the Br⁻ + MoOBr⁺ ion-pair channel of gas-phase MoOBr2 under electron impact was studied in CCSD(T)//ωB97X-D3(BJ) (remark: not checked against measurements; some of this molecule's thresholds have a large triples correction), where its 0 K thermochemical threshold energy equals 8.72 eV.

Within CCSD(T)//ωB97X-D3(BJ), the gas-phase ion-pair formation e⁻ + GaH(NMe2) → GaH⁺ + NMe2⁻ + e⁻ (remark: not checked against measurements) is found to have a 0 K thermochemical threshold energy of 9.67 eV.

the gas-phase ion-pair formation e⁻ + Al(OiPr) → Al⁺ + OiPr⁻ + e⁻ was studied in ωB97M-V//ωB97X-D3(BJ) (remark: not checked against measurements), where its 0 K thermochemical threshold energy equals 9.08 eV.

Within PBE0-D3(BJ)//ωB97X-D3(BJ), the gas-phase dissociative electron attachment e⁻ + RhCp(py) → Rh(py)⁻ (rearranged) + Cp (py: pyridine) (remark: not checked against measurements) is found to have a 0 K thermochemical threshold energy of 3.04 eV.

the gas-phase dissociative ionization e⁻ + SnCl(OH)2 → SnCl(OH) + OH⁺ + 2 e⁻ was studied in B2GP-PLYP-D3(BJ)//ωB97X-D3(BJ) (remark: not checked against measurements), where its 0 K thermochemical threshold energy equals 14.61 eV.

Within CCSD(T)//ωB97X-D3(BJ), dissociative electron attachment to gas-phase TiCl(OH)3 producing TiCl(OH)2⁻ and OH (remark: not checked against measurements; a large triples correction; a ground state's spin is unsure) is found to have a 0 K thermochemical threshold energy of 3.99 eV.

Within B2GP-PLYP-D3(BJ)//ωB97X-D3(BJ), the gas-phase dissociative electron attachment e⁻ + TeMe(NHMe) → TeMe + NHMe⁻ (remark: not checked against measurements) is found to have a 0 K thermochemical threshold energy of 1.56 eV.

Within B2GP-PLYP-D3(BJ)//ωB97X-D3(BJ), the gas-phase dissociative ionization e⁻ + HOCH2CH2OH → HOCH2CH2O⁺ (rearranged) + H + 2 e⁻ (parent molecule: ethylene glycol) (remark: this method's mean absolute error is over its lab check's limit) is found to have a 0 K thermochemical threshold energy of 10.83 eV.